Computed values

[r²SCAN+rVV10] isolated slab with 8 metal-atom layers built from bulk ferroelectric Pca21 Hf0.5Zr0.5O2 in the (110) orientation, polar axis c, Hf and Zr in alternate planes, with 1 × (3 O replaced by 2 N) on each face per 37 Å² cell (remark: not checked against measurements): interlayer spacing between cation layers 7 and 8 (numbered from the surface with the higher vacuum level) = 1.430 Å